We ran r2SCAN meta-GGA on orthorhombic Sr₂Si and found that its shallow-acceptor binding energy (hydrogenic effective-mass model) is 13.1 meV, its effective Bohr radius of a hydrogenic acceptor is 21.0 Å, its shallow-donor binding energy in the hydrogenic effective-mass approximation is 7.4 meV, its donor Bohr radius is 38.1 Å and its ε_static (point-charge screening) is 24.9. We ran r²SCAN+rVV10 on orthorhombic Al1 Bi1 Se3 (space group No. 36) and found that its shallow-acceptor binding energy (hydrogenic effective-mass model) is 74.6 meV, its effective Bohr radius of a hydrogenic acceptor is 6.5 Å, its shallow-donor binding energy in the hydrogenic effective-mass approximation is 77.2 meV, its donor Bohr radius is 5.7 Å and its ε_static (point-charge screening) is 15.3. When tetragonal Bi1 O1 S1 (space group No. 139) is calculated with r²SCAN+rVV10, the shallow-acceptor binding energy (hydrogenic effective-mass model) is 6.0 meV, the effective Bohr radius of a hydrogenic acceptor is 22.6 Å, the shallow-donor binding energy in the hydrogenic effective-mass approximation is 4.2 meV, the donor Bohr radius is 37.2 Å and the ε_static (point-charge screening) is 48.2. We ran r2SCAN meta-GGA on monoclinic In2 Mg3 S6 (space group No. 12) and found that its shallow-acceptor binding energy (hydrogenic effective-mass model) is 71.3 meV, its effective Bohr radius of a hydrogenic acceptor is 5.1 Å, its shallow-donor binding energy in the hydrogenic effective-mass approximation is 27.5 meV, its donor Bohr radius is 12.9 Å and its ε_static (point-charge screening) is 19.7. When Li2BaSiS4 (space group I-42m) is calculated with r2SCAN meta-GGA, the shallow-acceptor binding energy (hydrogenic effective-mass model) is 249.1 meV, the effective Bohr radius of a hydrogenic acceptor is 3.6 Å, the shallow-donor binding energy in the hydrogenic effective-mass approximation is 105.7 meV, the donor Bohr radius is 8.2 Å and the ε_static (point-charge screening) is 8.5. We ran r²SCAN+rVV10 on LaSnSe3 (space group P21/c) and found that its shallow-acceptor binding energy (hydrogenic effective-mass model) is 20.8 meV, its effective Bohr radius of a hydrogenic acceptor is 15.3 Å, its shallow-donor binding energy in the hydrogenic effective-mass approximation is 55.2 meV, its donor Bohr radius is 5.8 Å and its ε_static (point-charge screening) is 23.1. When tetragonal O4 Sn2 Ti1 (space group No. 135) is calculated with r2SCAN meta-GGA, the shallow-acceptor binding energy (hydrogenic effective-mass model) is 6.6 meV, the effective Bohr radius of a hydrogenic acceptor is 19.9 Å, the shallow-donor binding energy in the hydrogenic effective-mass approximation is 14.0 meV, the donor Bohr radius is 10.0 Å and the ε_static (point-charge screening) is 56.1. When Sr2ZnAsP (space group Pmmn) is calculated with r²SCAN+rVV10, the shallow-acceptor binding energy (hydrogenic effective-mass model) is 23.9 meV, the effective Bohr radius of a hydrogenic acceptor is 15.8 Å, the shallow-donor binding energy in the hydrogenic effective-mass approximation is 18.9 meV, the donor Bohr radius is 20.3 Å and the ε_static (point-charge screening) is 17.8.